First-principles data

amorphous In-Ga-Zn-O (In:Ga:Zn = 1:4:1), O atom (bonded to 1 In and 2 Ga; 3.26 Å from the defect) at interstitial H (charge -1; as a hydroxyl; nearest metals Ga at 2.4 Å, Zn at 2.4 Å, Ga at 2.5 Å, Ga at 2.5 Å and In at 2.8 Å) / HSE06 on r2SCAN geometries (remark: such values missed their lab check; a learned potential made the glass; metals trap two of the electrons, and in HSE06 such forms are almost never as stable as charge +1) / quadrupole coupling C_Q of ¹⁷O: 4.56 MHz
non-crystalline In-Ga oxide of metal composition In:Ga = 1:2, O atom (bonded to 3 Ga; 3.97 Å from the defect) at an O vacancy holding two H (charge +2; as one H on metal and a hydroxyl; the missing O was bonded to 2 Ga; nearest metals Ga at 1.8 Å, Ga at 2.0 Å, Ga at 2.7 Å, In at 3.3 Å and In at 3.5 Å) / r2SCAN meta-GGA (remark: such values missed their lab check; a learned potential made the glass) / quadrupole coupling C_Q of ¹⁷O: 5.79 MHz / field-gradient asymmetry η: 0.63
non-crystalline In-Ga oxide of metal composition In:Ga = 3:1, O atom (bonded to 2 In and 1 Ga; 3.50 Å from the defect) at interstitial H (charge -1; as a hydroxyl; nearest metals In at 2.6 Å, In at 2.6 Å, In at 3.0 Å, In at 3.0 Å and Ga at 3.2 Å) / HSE06 on r2SCAN geometries (remark: such values missed their lab check; a learned potential made the glass; it may ionize in a larger cell; metals trap two of the electrons, and in HSE06 such forms are almost never as stable as charge +1; includes a lasting rearrangement of the glass) / quadrupole coupling C_Q of ¹⁷O: 4.34 MHz
non-crystalline Ga-Zn oxide of metal composition Ga:Zn = 2:1, O atom (bonded to 4 Ga; 2.79 Å from the defect) at an O vacancy holding one H (charge +1; as H on metal; the missing O was bonded to 2 Ga and 1 Zn; nearest metals Ga at 1.7 Å, Zn at 3.0 Å, Ga at 3.0 Å, Ga at 3.2 Å and Ga at 3.5 Å) / LAK on r2SCAN geometries (remark: such values missed their lab check; a learned potential made the glass; includes a lasting rearrangement of the glass) / quadrupole coupling C_Q of ¹⁷O: 3.26 MHz
non-crystalline Ga-Zn oxide of metal composition Ga:Zn = 5:1, O atom (bonded to 3 Ga at 1.84 to 1.93 Å), quenched structure 8, no defects / r2SCAN with semicore states (remark: such values missed their lab check; a learned potential made the glass) / quadrupole coupling C_Q of ¹⁷O: 4.79 MHz
amorphous In-Ga-Zn oxide (In:Ga:Zn = 1:3:6), O atom (bonded to 4 Zn at 2.02 to 2.06 Å), defect-free, quenched sample 8 / LAK on r2SCAN geometries (remark: such values missed their lab check; a learned potential made the glass) / quadrupole coupling C_Q of ¹⁷O: -1.39 MHz
non-crystalline In-Zn oxide of metal composition In:Zn = 5:1, O atom (bonded to 4 In at 2.17 to 2.42 Å), quenched structure 3, no defects / r2SCAN with semicore states (remark: such values missed their lab check; a learned potential made the glass) / quadrupole coupling C_Q of ¹⁷O: 2.62 MHz
non-crystalline In-Ga oxide of metal composition In:Ga = 1:1, O atom (bonded to 2 In and 2 Ga; to 1 In and 2 Ga without the defect; 2.90 Å from the defect) at interstitial H (charge -1; as a hydroxyl; nearest metals Ga at 2.4 Å, Ga at 2.6 Å, Ga at 2.6 Å, In at 2.7 Å and In at 3.4 Å) / LAK on r2SCAN geometries (remark: such values missed their lab check; a learned potential made the glass; metals trap two of the electrons, and in HSE06 such forms are almost never as stable as charge +1) / quadrupole coupling C_Q of ¹⁷O: -3.14 MHz
amorphous InGaZnO4, O atom (bonded to 1 Ga and 2 Zn; 1.65 Å from the defect) at interstitial H (charge +1; as a hydroxyl; nearest metals Zn at 2.6 Å, In at 2.6 Å, Ga at 2.6 Å, In at 2.7 Å and Zn at 2.8 Å) / r2SCAN meta-GGA (remark: such values missed their lab check; a learned potential made the glass; includes a lasting rearrangement of the glass) / quadrupole coupling C_Q of ¹⁷O: -3.34 MHz / field-gradient asymmetry η: 0.86
non-crystalline In-Ga oxide of metal composition In:Ga = 1:5, O atom (bonded to 1 In and 2 Ga; 2.88 Å from the defect) at interstitial H (charge +1; as a hydroxyl; nearest metals Ga at 2.3 Å, Ga at 2.5 Å, In at 2.5 Å, Ga at 2.6 Å and Ga at 3.0 Å) / HSE06 on r2SCAN geometries (remark: such values missed their lab check; a learned potential made the glass) / quadrupole coupling C_Q of ¹⁷O: 4.18 MHz
amorphous In-Zn oxide (In:Zn = 1:1), O atom (neighbours Zn at 1.93 Å (which has 4 O), Zn at 1.94 Å (3 O), Zn at 2.15 Å (4 O), In at 2.22 Å (5 O); 2.66 Å from the defect) at an O vacancy holding one H (charge +1; as H on metal; the missing O was bonded to 1 In and 3 Zn; nearest metals In at 1.8 Å, Zn at 2.1 Å, Zn at 2.3 Å, Zn at 3.1 Å and Zn at 3.3 Å) / LAK on r2SCAN geometries (remark: such values missed their lab check; a learned potential made the glass; includes a lasting rearrangement of the glass) / quadrupole coupling C_Q of ¹⁷O: -3.27 MHz / field-gradient asymmetry η: 0.54
amorphous In-Ga-Zn-O (In:Ga:Zn = 2:1:1), O atom (bonded to 1 In, 1 Ga and 1 Zn at 1.83 to 2.10 Å), quenched structure 8, no defects / LAK on r2SCAN geometries (remark: such values missed their lab check; a learned potential made the glass) / quadrupole coupling C_Q of ¹⁷O: 5.12 MHz
amorphous In-Ga-Zn-O (In:Ga:Zn = 5:1:6), O atom (bonded to 1 In, 1 Ga and 2 Zn; 2.71 Å from the defect) at an O vacancy holding one H (charge +1; as H on metal; the missing O was bonded to 2 In and 2 Zn; nearest metals Zn at 2.0 Å, In at 2.1 Å, In at 2.1 Å, Ga at 3.7 Å and Ga at 3.7 Å) / r2SCAN meta-GGA (remark: such values missed their lab check; a learned potential made the glass; includes a lasting rearrangement of the glass) / quadrupole coupling C_Q of ¹⁷O: -3.75 MHz / field-gradient asymmetry η: 0.50
amorphous In-Ga-Zn-O (In:Ga:Zn = 3:2:1), O atom (bonded to 3 In and 1 Zn at 2.02 to 2.38 Å), quenched structure 7, no defects / r2SCAN with semicore states (remark: such values missed their lab check; a learned potential made the glass) / quadrupole coupling C_Q of ¹⁷O: 3.75 MHz
amorphous In-Ga-Zn-O (In:Ga:Zn = 10:1:1), O atom (bonded to 3 In; 2.36 Å from the defect) at interstitial H (charge -1; as a hydroxyl; nearest metals In at 2.7 Å, In at 2.8 Å, Zn at 2.9 Å, In at 3.2 Å and In at 3.3 Å) / LAK on r2SCAN geometries (remark: such values missed their lab check; a learned potential made the glass; it may ionize in a larger cell; metals trap two of the electrons, and in HSE06 such forms are almost never as stable as charge +1) / quadrupole coupling C_Q of ¹⁷O: 3.78 MHz
amorphous In2O3, O atom (bonded to 3 In; 3.27 Å from the defect) at interstitial H (charge -1; as a hydroxyl; nearest metals In at 2.6 Å, In at 2.7 Å, In at 2.8 Å, In at 3.5 Å and In at 3.6 Å) / HSE06 on r2SCAN geometries (remark: such values missed their lab check; a learned potential made the glass; the structure isn't a minimum in HSE06; it may ionize in a larger cell; metals trap two of the electrons, and in HSE06 such forms are almost never as stable as charge +1; includes a lasting rearrangement of the glass) / quadrupole coupling C_Q of ¹⁷O: 4.59 MHz
non-crystalline Ga-Zn oxide of metal composition Ga:Zn = 1:2, O atom (bonded to 4 Zn; 2.92 Å from the defect) at an O vacancy holding one H (charge -1; as H on metal; the missing O was bonded to 1 Ga and 3 Zn; nearest metals Zn at 1.7 Å, Ga at 1.9 Å, Zn at 1.9 Å, Zn at 2.0 Å and Zn at 3.5 Å) / LAK on r2SCAN geometries (remark: such values missed their lab check; a learned potential made the glass; it may ionize in a larger cell; metals trap two of the electrons, and in HSE06 such forms are almost never as stable as charge +1) / quadrupole coupling C_Q of ¹⁷O: -1.64 MHz
amorphous In-Zn oxide (In:Zn = 2:1), O atom (bonded to 3 In and 1 Zn at 1.93 to 2.55 Å), defect-free, quenched sample 3 / r2SCAN with semicore states (remark: such values missed their lab check; a learned potential made the glass) / quadrupole coupling C_Q of ¹⁷O: 3.04 MHz
non-crystalline In-Zn oxide of metal composition In:Zn = 1:5, O atom (bonded to 4 Zn; 3.90 Å from the defect) at an O vacancy (charge 0; the missing O was bonded to 1 In and 3 Zn; nearest metals Zn at 1.6 Å, Zn at 2.1 Å, Zn at 2.3 Å, In at 2.6 Å and Zn at 3.3 Å) / HSE06 on r2SCAN geometries (remark: such values missed their lab check; a learned potential made the glass) / quadrupole coupling C_Q of ¹⁷O: 1.29 MHz
amorphous In-Ga-Zn oxide (In:Ga:Zn = 2:1:3), O atom (bonded to 1 In and 4 Zn; 2.81 Å from the defect) at interstitial H (charge -1; as a hydroxyl; nearest metals Zn at 2.3 Å, Zn at 2.4 Å, Zn at 2.5 Å, Zn at 2.6 Å and In at 2.8 Å) / r2SCAN meta-GGA (remark: such values missed their lab check; a learned potential made the glass; metals trap two of the electrons, and in HSE06 such forms are almost never as stable as charge +1; includes a lasting rearrangement of the glass) / quadrupole coupling C_Q of ¹⁷O: 3.12 MHz / field-gradient asymmetry η: 0.31
amorphous In-Ga-Zn oxide (In:Ga:Zn = 1:3:2), O atom (bonded to 3 Ga at 1.85 to 1.89 Å), defect-free, quenched sample 6 / r2SCAN with semicore states (remark: such values missed their lab check; a learned potential made the glass) / quadrupole coupling C_Q of ¹⁷O: 6.04 MHz
amorphous In-Ga-Zn-O (In:Ga:Zn = 4:1:1), O atom (bonded to 2 In and 1 Ga; 3.15 Å from the defect) at an O vacancy holding one H (charge +1; as H on metal; the missing O was bonded to 4 In; nearest metals In at 2.1 Å, In at 2.3 Å, In at 2.5 Å, In at 2.6 Å and Ga at 3.3 Å) / LAK on r2SCAN geometries (remark: such values missed their lab check; a learned potential made the glass) / quadrupole coupling C_Q of ¹⁷O: 4.74 MHz
amorphous In-Ga-Zn-O (In:Ga:Zn = 3:1:1), O atom (bonded to 3 In and 1 Zn; 2.51 Å from the defect) at interstitial H (charge -1; as H on metal; nearest metals In at 1.9 Å, In at 2.0 Å, Zn at 2.7 Å, Ga at 2.9 Å and In at 3.4 Å) / LAK on r2SCAN geometries (remark: such values missed their lab check; a learned potential made the glass; usually not the lowest form at this charge) / quadrupole coupling C_Q of ¹⁷O: 1.00 MHz
amorphous In-Ga-Zn oxide (In:Ga:Zn = 2:3:1), O atom (bonded to 3 Ga; 2.76 Å from the defect) at an O vacancy holding two H (charge +2; as one H on metal and a hydroxyl; the missing O was bonded to 1 In, 2 Ga and 1 Zn; nearest metals Ga at 1.8 Å, Ga at 2.3 Å, In at 2.4 Å, Zn at 2.8 Å and Ga at 3.4 Å) / LAK on r2SCAN geometries (remark: such values missed their lab check; a learned potential made the glass) / quadrupole coupling C_Q of ¹⁷O: 4.61 MHz